Computed values

We ran r2SCAN on Li on Mg's site next to N on O's site in MgO (space group Fm-3m) (in its lowest form at each charge) (remark: the supercell may bias an open shell's anisotropy; not checked against measurements) and found that its lower bound over defect orientations of the formation energy change per unit tensile biaxial strain in the (001) plane, defect charge 0 is -44 meV/%, its (dE_f/dε_∥)_max over orientations, (001) biaxial strain, tension positive, q = 0 is -29 meV/%, its dE_f/dε for uniaxial stress ∥ [110] (ε > 0 in tension, q = 0, min. over orientations) is -56 meV/% and its maximum ∂E_form/∂ε over orientations, uniaxial tension along [110] with lateral relaxation, charge state 0 is 14 meV/%. We ran HSEsol on the V_O–Cl_O complex in cuprite cuprous oxide (most favourable atomic arrangement for each defect charge) (remark: the supercell may bias an open shell's anisotropy; not checked against measurements) and found that its lower bound over defect orientations of the formation energy change per unit tensile biaxial strain in the (001) plane, defect charge 0 is 7 meV/%, its (dE_f/dε_∥)_max over orientations, (001) biaxial strain, tension positive, q = 0 is 46 meV/%, its dE_f/dε for uniaxial stress ∥ [110] (ε > 0 in tension, q = 0, min. over orientations) is -43 meV/% and its maximum ∂E_form/∂ε over orientations, uniaxial tension along [110] with lateral relaxation, charge state 0 is 55 meV/%. When Hf on Al's site next to Y on Al's site in alpha-Al2O3 (space group R-3c) (in its lowest form at each charge) is calculated with HSE06 (remark: the supercell may bias an open shell's anisotropy; not checked against measurements), the dE_f/dε for biaxial strain in the (001) plane, tension positive, q = 0 is -791 meV/% and the ∂E_form/∂ε for [100] uniaxial loading with free lateral relaxation, tensile strain positive, charge 0 is -277 meV/%. When the Ti_Hf–N_O complex in hafnon (hafnium silicate) (most favourable atomic arrangement for each defect charge) is calculated with r2SCAN (remark: the supercell may bias an open shell's anisotropy; not checked against measurements), the dE_f/dε for biaxial strain in the (001) plane, tension positive, q = 0 is 115 meV/%, the dE_f/dε for uniaxial stress ∥ [100] (ε > 0 in tension, q = 0, min. over orientations) is 40 meV/% and the maximum ∂E_form/∂ε over orientations, uniaxial tension along [100] with lateral relaxation, charge state 0 is 70 meV/%.